DFT results

| crystal | symmetry | method | result |
|---|---|---|---|
| Be2GeSiAs4 | Ama2 | PET-OMAD-S (machine-learned potential) | shear modulus (VRH average) 47.26 GPa; Young's modulus (Voigt–Reuss–Hill average) 116.2 GPa; maximum phonon frequency at Γ (simulation cell) 586.3 1/cm; E − E(I-4 ordering) 25.53 meV/atom; Poisson's ratio νH in the Hill approximation 0.230; longitudinal wave speed cL in a polycrystal 5.455 km/s |
| Y6Co4AgAu | I4/mmm | MACE-MPA-0 (machine-learned potential) | shear modulus (VRH average) 34.67 GPa; Young's modulus (Voigt–Reuss–Hill average) 90.56 GPa; elastic stiffness coefficient c11 119.8 GPa; elastic stiffness coefficient c12 57.40 GPa; elastic stiffness coefficient c13 55.07 GPa; elastic stiffness coefficient c33 125.7 GPa |